1. CaS$_3$Sn$_2$ (I4/mmm, #139): rev-vdW-DF2 volume 25.0 Å³/atom
2. Cd$_3$Hg$_2$MgTe$_6$ (P3m1, #156): PBEsol volume 34.2 Å³/atom